Simulation summary

compound, symmetry, system, functional, remark, density of states within about 0.4 eV of the Fermi energy [states/eV per atom]
La2SbTe3, P4/nmm, "V(Te) (q = 0) (site 3 of 3), simulation box of 24 atoms", HISS, doubtful, 0.204